[LAK on r²SCAN geometries] a-InGaZnO (In:Ga:Zn = 4:1:1), O atom (bonded to 3 In; 2.79 Å from the defect) at an O vacancy (charge +2; the missing O was bonded to 4 In; nearest metals In at 2.0 Å, In at 2.6 Å, In at 2.6 Å, In at 2.7 Å and In at 3.6 Å) (remark: such values missed their lab check; a learned potential made the glass; includes a lasting rearrangement of the glass): quadrupole coupling C_Q of ¹⁷O = 4.23 MHz
[r²SCAN+rVV10] diamond(111), with one H on each top C atom, after adsorbing 2.3 H per nm², removal of one surface atom as CH(g), 0.88 nm² surface cell (remark: not checked against measurements; a rebuilt layer, which a real surface needn't reach; an upper bound): removal energy (at the easiest site found, with any ligands taken from the surface) = 10.04 eV